With DFT (LDA), we obtain for BiSbSe$_2$Te (P3m1, #156) an energy of formation of -0.26 eV/atom. Calculations on GaScGe (Cmcm, #63) with SOGGA yield a density of states within about 0.2 eV of the Fermi level of 0.345 states/eV per atom. With PET-OMat-S (machine-learned potential), we obtain for Co2WAl2 (I4/mmm) (remark: doubtful: the cell is unstable against strain in DFT) an elastic constant C11 of 166.7 GPa, an elastic constant C12 of 212.8 GPa, an elastic constant C13 of 117.3 GPa, an elastic constant C33 of 170.0 GPa and an elastic constant C44 of 48.91 GPa. Calculations on W$_8$Al (I4/mmm, #139) with EAM (force field) yield a volume of 16.1 Å³/atom.